{"formula": "clausthalite (PbSe)", "case": "(100) surface", "xc": "r2SCAN+rVV10", "E_surf [J m-2]": 0.38}
{"formula": "NdBN2", "sg": "P21", "case": "(100) surface", "xc": "r2SCAN+rVV10", "E_surf [J m-2]": 1.38}